DFT results

HSE06 ΔSCF predicts that an O atom (bonded to 3 Ga at 1.88 to 2.00 Å; 2.9 Å from the defect's centre; 4.8 Å into the amorphous InGaZnO4 from the other interface) at an O vacancy (charge 0; 6.5 Å into the amorphous InGaZnO4 from the interface) in a stack of amorphous InGaZnO₄ with an amorphous HfO₂ overlayer (remark: atoms' shifts narrowly missed their lab check; one small model of the interface) has an O 1s core-level shift relative to the same atom in the defect-free structure of -0.39 eV.
PBEsol ΔSCF on r²SCAN geometries predicts that a complex of a Mg-on-Ti substitution and an interstitial H atom (Mg_Ti–Hᵢ) in rutile TiO₂ (No. 136) (charge -1, atom: O with 2 Ti at 1.85 to 1.89 Å and 1 Mg at 2.05 Å, 2.1 Å from the defect) (remark: such values missed their lab check) has an O 1s core-level binding energy shift from the defect-free crystal of -0.18 eV.
HSE06 ΔSCF gives an O atom (bonded to 2 Si at 1.59 to 1.62 Å with an angle of 143°; 3.4 Å from the defect's centre; 1.0 Å into the amorphous SiO2 from the interface) at interstitial H (charge +1; 2.3 Å into the amorphous SiO2 from the interface) in a stack of amorphous SiO₂ with an amorphous Al₂O₃ overlayer (remark: atoms' shifts narrowly missed their lab check; one small model of the interface; includes a wider rearrangement of the stack) an O 1s core-level shift relative to the same atom in the defect-free structure of 0.42 eV.
r²SCAN ΔSCF on HSE06 geometries predicts that an O atom (bonded to 3 Si at 1.83 to 1.85 Å; 4.0 Å from the defect's centre; 1.3 Å into the 4H-SiC from the interface) at interstitial C (charge +2; 1.6 Å into the amorphous SiO2 from the interface) in a stack of 4H-SiC(11̄00)/SiO₂ interface structure (remark: atoms' shifts narrowly missed their lab check; one small model of the interface; includes a wider rearrangement of the stack; atoms move off their sites) has an O 1s core-level shift relative to the same atom in the defect-free structure of 2.50 eV.
r²SCAN ΔSCF gives a complex of a Hf-on-Al substitution and a missing O atom (Hf_Al–V_O) in alpha-Al₂O₃ (charge -3, atom: O with 2 Al at 1.74 to 1.80 Å and 1 Hf at 2.17 Å, 2.2 Å from the defect) (remark: such values missed their lab check) an O 1s core-level binding energy shift from the defect-free crystal of -2.47 eV, an initial-state component of the oxygen 1s XPS chemical shift, referenced to the defect-free host of -2.12 eV and a screening contribution to the O 1s binding-energy shift with respect to the pristine crystal of -0.35 eV.
PBEsol ΔSCF on r²SCAN geometries gives an O atom (bonded to 4 Hf at 2.12 to 2.21 Å; 2.6 Å from the defect's centre; 4.6 Å into the monoclinic HfO2(001) from the electrode's outer plane) at an O vacancy (2.0 Å into the monoclinic HfO2(001) from the electrode's outer plane) in a stack of monoclinic HfO2(001) between TaN(001) electrodes (remark: atoms' shifts narrowly missed their lab check; one small model of the interface; the stack has a lower, rebuilt form; atoms move off their sites; the shift's zero is unsure by a few tenths of an eV) a ΔE_B(O 1s) with respect to the mean E_B 3 to 5.5 Å from the metal in monoclinic HfO₂(001) without the defect of 0.60 eV, an O 1s initial-state BE shift relative to the average for atoms between 3 and 5.5 Å from the metal in pristine monoclinic HfO₂(001) of 0.40 eV and a final-state part of the O 1s CLS vs. the mean line in pristine m-HfO₂(001) at 3–5.5 Å from the metal of 0.20 eV.
r²SCAN ΔSCF predicts that a Sb-on-Al substitution (Sb_Al) in rhombohedral perovskite LaAlO₃ (charge 0, atom: O with 1 Al at 1.80 Å, 1 Sb at 2.18 Å and 4 La at 2.37 to 3.22 Å, 2.2 Å from the defect) (remark: such values missed their lab check) has an O 1s core-level binding energy shift from the defect-free crystal of -0.72 eV, an initial-state component of the oxygen 1s XPS chemical shift, referenced to the defect-free host of -0.35 eV and a screening contribution to the O 1s binding-energy shift with respect to the pristine crystal of -0.37 eV.
LAK ΔSCF on r²SCAN geometries predicts that an O atom (of a hydroxyl; neighbours Zn at 2.09 Å (which has 4 O), In at 2.19 Å (5 O), In at 2.28 Å (5 O); H at 1.016 Å; 1.02 Å from the defect) at interstitial H (charge -1; as a hydroxyl; nearest metals Zn at 2.5 Å, In at 2.7 Å, In at 2.9 Å, In at 2.9 Å and In at 3.1 Å) in a-InZnO (In:Zn = 5:1) (remark: a learned potential made the glass; it may ionize in a larger cell; metals trap two of the electrons, and in HSE06 such forms are almost never as stable as charge +1; includes a lasting rearrangement of the glass; without the cell's charged background, about 0.2 eV higher per unit of positive charge) has an O 1s core-level binding energy shift relative to the O average in the defect-free film of 1.04 eV.
PBEsol ΔSCF on r²SCAN geometries predicts that a complex of an Al-on-Si substitution and a P-on-Si substitution (Al_Si–P_Si) in zircon-type HfSiO₄ (charge 0, atom: O with 1 P at 1.55 Å and 2 Hf at 2.20 to 2.36 Å, 1.5 Å from the defect) (remark: such values missed their lab check) has an O 1s core-level binding energy shift from the defect-free crystal of 1.07 eV.
HSE06 ΔSCF on r²SCAN geometries predicts that an O atom (neighbours Ga at 1.76 Å (which has 3 O), Zn at 1.97 Å (4 O), Zn at 2.02 Å (5 O); 2.72 Å from the defect) at an O vacancy holding one H (charge +1; as H on metal; the missing O was bonded to 2 Ga and 1 Zn; nearest metals Ga at 1.7 Å, Zn at 2.1 Å, Ga at 2.4 Å, Zn at 3.5 Å and Zn at 3.6 Å) in non-crystalline In–Ga–Zn oxide with [In]:[Ga]:[Zn] = 1:1:2 (remark: not checked against measurements; a learned potential made the glass; without the cell's charged background, about 0.2 eV higher per unit of positive charge) has an O 1s core-level binding energy shift relative to the O average in the defect-free film of 0.12 eV.
HSE06 ΔSCF on r²SCAN geometries gives the O atom (of those within 4 Å) whose 1s level changes most at an O vacancy (charge 0) in amorphous In-Zn oxide (In:Zn = 1:2) (remark: not checked against measurements; a learned potential made the glass; some sites may ionize in a larger cell; some sites aren't minima in HSE06; some sites include a lasting rearrangement of the glass) an average O 1s binding energy shift of 26 sites with respect to the O average in the defect-free film of -0.08 eV, a XPS binding-energy shift of O 1s from the oxygen average in the defect-free film (lowest value among 26 sites) of -0.74 eV, a highest O 1s core-level shift among 26 sites, relative to the mean O 1s binding energy of the defect-free film of 0.59 eV, an intersite spread in the chemical shift of the O 1s photoelectron binding energy (1σ, 26 sites) of 0.30 eV, a mean O 1s binding-energy shift of the 8 sites coordinated by 2 In and 2 Zn, referenced to the mean for O in the defect-free film of 0.01 eV and a mean O 1s binding-energy shift of the 3 sites coordinated by 1 In and 2 Zn, referenced to the mean for O in the defect-free film of -0.25 eV.
r²SCAN ΔSCF on r²SCAN+rVV10 geometries gives an O atom (bonded to H and C) of intact adsorbed acetic acid on bare β-Si₃N₄ (101̄0) surface (coverage 0.76 × 10¹⁴ cm⁻²) (remark: not checked against measurements; at best metastable, as a reacted form is lower; a bond of the surface opens) a change in oxygen 1s binding energy from that of oxygen bonded to hydrogen and carbon in AcOH vapor of -2.07 eV, an initial-state O 1s core-level shift vs. O bonded to H and C in gas-phase AcOH of -0.62 eV and a core-hole screening contribution to the O 1s binding-energy shift relative to O bonded to H and C in gaseous AcOH of -1.45 eV.
LAK ΔSCF on r²SCAN geometries predicts that the O atom (of those within 4 Å) whose 1s level changes most at an O vacancy holding one H (charge -1; with two electrons trapped on metals) in a-GaZnO (Ga:Zn = 1:5) (remark: not checked against measurements; a learned potential made the glass; without the cell's charged background, about 0.2 eV higher per unit of positive charge; some sites may ionize in a larger cell; some sites aren't minima in HSE06; most sites are probably less stable than at charge +1) has an average O 1s binding energy shift of 25 sites with respect to the O average in the defect-free film of -0.32 eV, a XPS binding-energy shift of O 1s from the oxygen average in the defect-free film (lowest value among 25 sites) of -1.20 eV, a highest O 1s core-level shift among 25 sites, relative to the mean O 1s binding energy of the defect-free film of 0.93 eV, a mean O 1s binding-energy shift of the 3 sites coordinated by 1 Ga and 2 Zn, referenced to the mean for O in the defect-free film of -0.77 eV, a mean O 1s binding-energy shift of the 9 sites coordinated by 1 Ga and 3 Zn, referenced to the mean for O in the defect-free film of -0.06 eV and an O 1s BE shift vs. the defect-free film's O mean (average of the 7 sites with 4 Zn as bonded neighbors) of -0.51 eV.
HSE06 ΔSCF on r²SCAN geometries gives an O atom (of a hydroxyl; neighbours In at 2.15 Å (which has 5 O), In at 2.17 Å (5 O); H at 0.974 Å; 0.97 Å from the defect) at interstitial H (charge -1; as a hydroxyl; nearest metals In at 2.6 Å, In at 2.7 Å, In at 2.9 Å, In at 3.2 Å and In at 3.2 Å) in In₂O₃ in the amorphous state (remark: a learned potential made the glass; metals trap two of the electrons, and in HSE06 such forms are almost never as stable as charge +1; includes a lasting rearrangement of the glass; without the cell's charged background, about 0.2 eV higher per unit of positive charge) an O 1s core-level binding energy shift relative to the O average in the defect-free film of 1.08 eV.
r²SCAN ΔSCF predicts that an O atom (neighbours Ga at 1.83 Å (which has 5 O), Ga at 1.86 Å (4 O), Ga at 1.92 Å (4 O); 2.37 Å from the defect) at an O vacancy holding one H (charge -1; as H on metal; the missing O was bonded to 2 Ga and 1 Zn; nearest metals Ga at 1.4 Å, Ga at 1.8 Å, Zn at 2.8 Å, Ga at 3.2 Å and Ga at 3.3 Å) in a-GaZnO (Ga:Zn = 5:1) (remark: not checked against measurements; a learned potential made the glass; metals trap two of the electrons; without the cell's charged background, about 0.2 eV higher per unit of positive charge) has an O 1s core-level binding energy shift relative to the O average in the defect-free film of -0.21 eV.
r²SCAN ΔSCF on HSE06 geometries predicts that an O atom (bonded to 1 S at 1.67 Å, 1 Al at 2.01 Å and 1 In at 2.06 Å; bonded to the added S; 1.7 Å into the amorphous InGaZnO4 from the interface) at an O vacancy with added S (charge +2; 1.6 Å into the amorphous InGaZnO4 from the interface) in a stack of amorphous InGaZnO₄ with an amorphous Al₂O₃ overlayer (remark: atoms' shifts narrowly missed their lab check; one small model of the interface) has an O 1s core-level shift relative to the same atom in the defect-free structure of 3.25 eV.
HSE06 ΔSCF on r²SCAN+rVV10 geometries gives an O atom (bonded to H and C, and to La of the surface; donating an H bond to O) of intact adsorbed MeOH on hydroxylated hexagonal La₂O₃(0001) (10.0 OH/nm²) (coverage 0.83 × 10¹⁴ cm⁻²) (remark: its lab check passed, but had no case like this; one of several forms of this termination; the surface is metastable, as it has a lower form; the substrate's O line converged slowly; a bond of the surface opens; a little less sure, as it converged slowly) a ΔBE(O 1s) vs. the substrate peak of 4.39 eV.
LAK ΔSCF on r²SCAN geometries gives an O atom (neighbours Ga at 1.89 Å (which has 4 O), Ga at 1.93 Å (5 O), In at 2.23 Å (6 O), In at 2.51 Å (5 O); 3.37 Å from the defect) at an O vacancy holding one H (charge +1; as H on metal; the missing O was bonded to 1 In, 1 Ga and 2 Zn; nearest metals Zn at 1.9 Å, Zn at 2.0 Å, Ga at 2.1 Å, In at 2.4 Å and In at 3.3 Å) in non-crystalline In–Ga–Zn oxide with [In]:[Ga]:[Zn] = 2:3:1 (remark: not checked against measurements; a learned potential made the glass; without the cell's charged background, about 0.2 eV higher per unit of positive charge) an O 1s core-level binding energy shift relative to the O average in the defect-free film of 0.46 eV.
r²SCAN ΔSCF on HSE06 geometries predicts that an O atom (bonded to 2 Si at 1.62 to 1.64 Å with an angle of 136°; 2.7 Å from the defect's centre; 0.1 Å into the Si from the interface) at interstitial O (charge 0; 0.5 Å into the Si from the interface) in a stack of Si₄O₅N₂-covered Si(001) (remark: atoms' shifts narrowly missed their lab check; one small model of the interface) has an O 1s core-level shift relative to the same atom in the defect-free structure of 0.26 eV.
r²SCAN ΔSCF on HSE06+D3(BJ) geometries gives an O atom (bonded to 3 Hf at 2.09 to 2.19 Å; 3.1 Å from the defect's centre; 4.6 Å into the amorphous HfO2 from the interface) at an O vacancy (charge +2; 6.4 Å into the amorphous HfO2 from the interface) in a stack of amorphous HfO2 on monolayer WSe2 (remark: atoms' shifts narrowly missed their lab check; one small model of the interface; includes a wider rearrangement of the stack; an unsure alignment; atoms move off their sites; the defect has rebonded away from its first site) an O 1s core-level shift relative to the same atom in the defect-free structure of 0.74 eV.
r²SCAN ΔSCF gives a hydroxyl's O at interstitial H (charge +1) in amorphous In-Ga-Zn oxide (In:Ga:Zn = 2:2:1) (remark: a learned potential made the glass; without the cell's charged background, about 0.2 eV higher per unit of positive charge; some sites include a lasting rearrangement of the glass) an O 1s BE shift vs. the defect-free film's O mean (average of the 4 sites with 3 In as bonded neighbors) of 1.07 eV.
r²SCAN ΔSCF on HSE06 geometries gives an O atom (bonded to 3 Si at 1.77 to 1.87 Å; 0.7 Å from the defect's centre; 3.2 Å into the amorphous Si2N2O from the interface) at an N vacancy (charge +1; 2.7 Å into the amorphous Si2N2O from the interface) in a stack of Si₂N₂O-covered Si(001) (remark: atoms' shifts narrowly missed their lab check; one small model of the interface; atoms move off their sites) an O 1s core-level shift with respect to the mean binding energy in the interior of a-Si₂N₂O without the defect of 1.96 eV.
r²SCAN ΔSCF on HSE06 geometries predicts that an O atom (bonded to 3 Hf at 1.99 to 2.68 Å; 2.5 Å from the defect's centre; 3.3 Å into the amorphous HfO2 from the SiO2/HfO2 interface nearest the channel's upper face) at an O vacancy (charge 0; 1.6 Å into the amorphous HfO2 from the SiO2/HfO2 interface nearest the channel's upper face) in a stack of HfO₂/SiO₂ bilayer on (001) silicon (remark: atoms' shifts narrowly missed their lab check; one small model of the interface; atoms move off their sites; the defect has rebonded away from its first site; without the defect, a final state kept from drawing electrons into an empty level) has an O 1s core-level shift relative to the same atom in the defect-free structure of -0.83 eV.
PBEsol ΔSCF on HSE06 geometries predicts that an O atom (bonded to 4 La at 2.25 to 3.15 Å; 6.3 Å from the defect's centre; 4.9 Å into the amorphous La2O3 from the other interface) at an O vacancy (charge +2; 3.5 Å into the amorphous La2O3 from the interface) in a stack of amorphous HfO₂ with an amorphous La₂O₃ overlayer (remark: atoms' shifts narrowly missed their lab check; one small model of the interface; includes a wider rearrangement of the stack) has an O 1s core-level shift with respect to the mean binding energy in the interior of a-La₂O₃ without the defect of -0.03 eV, an O 1s binding energy shift due to initial-state effects, relative to the line averaged over the interior of the amorphous La₂O₃ before the defect is introduced of 0.01 eV and an O 1s final-state shift, referenced to the mean peak position in the interior of the pristine amorphous La₂O₃ of -0.04 eV.